{"formula": "Al₀.₈₉₂Ga₀.₁₀₈P", "sg": "F4̄3m", "case": "disordered solid solution", "xc": "HSE06", "energy of the lowest conduction band near the k-point (0.85, 0, 0) above the valence-band top [eV]": 2.42}
{"formula": "AlSb0.745As0.255", "sg": "F-43m", "case": "random alloy", "xc": "HSE06", "Ec(L) − E_VBM [eV]": 2.02}
{"formula": "Sr1.5Ba1.5V2O8", "sg": "R-3m", "case": "random alloy", "xc": "HSE06", "energy of the lowest conduction band near the k-point (0.38, 0, 1.13) above the valence-band top [eV]": 5.42, "energy gap to the conduction band edge at the Γ point [eV]": 5.63}
{"formula": "Ga0.9In0.1TaO4", "sg": "P2/c", "case": "random alloy", "xc": "HSE06", "energy of the lowest conduction band near the k-point (0.29, 0.49, 0.35) above the valence-band top [eV]": 5.37, "Ec(k) − E_VBM at zone-boundary k = (0, 0.5, 0) [eV]": 5.58}